{"compound": "Sc₃Ni₆Bi₂Sb₃", "space_group": "Pmmn", "method": "PBE", "largest spin moment on one atom [μB]": 0.000}
{"compound": "MgO₂", "space_group": "I4₁/amd", "method": "PBE", "density of states within about 0.2 eV of the Fermi level [states/eV per atom]": 1.726, "energy relative to the Pa-3 structure [meV/atom]": 879.5}